Computed values

Within r2SCAN, a N_3≡Ge configuration, Ge substituting for the dangling-bond Ga, near the interface of SiO2 on the polar Al0.25Ga0.75N faces (interface 1: metal-face Al0.25Ga0.75N(0001)/SiO2, 0.6 Å into Al0.25Ga0.75N) (remark: one site in one model; includes a wider rearrangement of the stack; not checked against measurements) is found to have a passivation reaction energy (negative if exothermic) exchanging atoms with Ge and α-Ga (Fermi level at mid-gap of Al0.25Ga0.75N) of 0.88 eV.